{"compound": "amorphous gallium zinc oxide with an atomic Ga:Zn ratio of 5:1", "system": "O atom (bonded to 3 Ga; 2.87 Å from the defect) at interstitial H (charge +1; as a hydroxyl; nearest metals Ga at 2.5 Å, Ga at 2.6 Å, Ga at 3.1 Å, Ga at 3.4 Å and Ga at 3.5 Å)", "method": "r2SCAN", "remark": "not checked against measurements; a learned potential made the glass; without the cell's charged background, about 0.2 eV higher per unit of positive charge; with the core hole its sign may differ", "initial-state contribution to the O 1s binding energy shift from the average over O atoms in the defect-free film [eV]": -0.24, "initial-state contribution to the O 1s binding energy shift, referenced to the same atom with no defect present [eV]": 0.12}
{"compound": "amorphous In-Ga oxide (In:Ga = 1:2)", "system": "O atom (bonded to 2 In and 2 Ga; 3.44 Å from the defect) at interstitial H (charge -1; as a hydroxyl; nearest metals Ga at 2.4 Å, In at 2.7 Å, Ga at 2.8 Å, Ga at 3.1 Å and Ga at 3.2 Å)", "method": "r2SCAN", "remark": "not checked against measurements; a learned potential made the glass; metals trap two of the electrons, and in HSE06 such forms are almost never as stable as charge +1; includes a lasting rearrangement of the glass; without the cell's charged background, about 0.2 eV higher per unit of positive charge; with the core hole its sign may differ", "initial-state contribution to the O 1s binding energy shift from the average over O atoms in the defect-free film [eV]": 0.45, "initial-state contribution to the O 1s binding energy shift, referenced to the same atom with no defect present [eV]": 0.41}
{"compound": "amorphous indium gallium oxide with an atomic In:Ga ratio of 1:5", "system": "O atom (neighbours Ga at 1.78 Å (which has 4 O), Ga at 1.79 Å (4 O); 3.26 Å from the defect) at an O vacancy (charge 0; the missing O was bonded to 1 In and 2 Ga; nearest metals Ga at 1.4 Å, In at 2.0 Å, Ga at 2.7 Å, Ga at 2.9 Å and Ga at 3.3 Å)", "method": "r2SCAN", "remark": "not checked against measurements; a learned potential made the glass; with the core hole its sign may differ", "initial-state contribution to the O 1s binding energy shift from the average over O atoms in the defect-free film [eV]": -1.00, "initial-state contribution to the O 1s binding energy shift, referenced to the same atom with no defect present [eV]": -0.97}
{"compound": "amorphous In-Ga-Zn oxide (In:Ga:Zn = 2:3:1)", "system": "O atom (bonded to 1 In and 2 Ga; 2.56 Å from the defect) at interstitial H (charge -1; as H on metal; nearest metals Ga at 1.9 Å, In at 1.9 Å, Ga at 3.0 Å, Ga at 3.2 Å and Ga at 3.3 Å)", "method": "r2SCAN", "remark": "not checked against measurements; a learned potential made the glass; usually not the lowest form at this charge; without the cell's charged background, about 0.2 eV higher per unit of positive charge; with the core hole its sign may differ", "initial-state contribution to the O 1s binding energy shift from the average over O atoms in the defect-free film [eV]": 0.02, "initial-state contribution to the O 1s binding energy shift, referenced to the same atom with no defect present [eV]": -0.26}
{"compound": "amorphous indium zinc oxide with an atomic In:Zn ratio of 2:1", "system": "O atom (bonded to 3 In and 1 Zn; 3.99 Å from the defect) at two interstitial H from a split H2 (charge 0; as one H on metal and a hydroxyl; the metals nearest to either H are Zn at 1.6 Å, Zn at 2.4 Å, In at 2.5 Å, Zn at 2.6 Å and In at 2.7 Å)", "method": "r2SCAN", "remark": "not checked against measurements; a learned potential made the glass; with the core hole its sign may differ", "initial-state contribution to the O 1s binding energy shift from the average over O atoms in the defect-free film [eV]": -0.27, "initial-state contribution to the O 1s binding energy shift, referenced to the same atom with no defect present [eV]": 0.00}
{"compound": "amorphous 3:2:1 indium-gallium-zinc oxide", "system": "O atom (bonded to 2 In and 2 Ga; 2.61 Å from the defect) at an O vacancy (charge 0; the missing O was bonded to 2 In, 1 Ga and 1 Zn; nearest metals In at 1.7 Å, Ga at 1.8 Å, Zn at 2.2 Å, In at 2.4 Å and In at 3.4 Å)", "method": "r2SCAN", "remark": "not checked against measurements; a learned potential made the glass; with the core hole its sign may differ", "initial-state contribution to the O 1s binding energy shift from the average over O atoms in the defect-free film [eV]": 0.12, "initial-state contribution to the O 1s binding energy shift, referenced to the same atom with no defect present [eV]": 0.27}
{"compound": "amorphous 1:3:6 indium-gallium-zinc oxide", "system": "O atom (bonded to 1 In, 1 Ga and 2 Zn; 2.51 Å from the defect) at an O vacancy holding one H (charge -1; as H on metal; the missing O was bonded to 1 In, 1 Ga and 2 Zn; nearest metals Zn at 1.6 Å, Zn at 1.8 Å, Ga at 2.2 Å, In at 2.3 Å and Zn at 2.6 Å)", "method": "r2SCAN", "remark": "not checked against measurements; a learned potential made the glass; it may ionize in a larger cell; metals trap two of the electrons, and in HSE06 such forms are almost never as stable as charge +1; without the cell's charged background, about 0.2 eV higher per unit of positive charge; with the core hole its sign may differ", "initial-state contribution to the O 1s binding energy shift from the average over O atoms in the defect-free film [eV]": -0.45, "initial-state contribution to the O 1s binding energy shift, referenced to the same atom with no defect present [eV]": -0.11}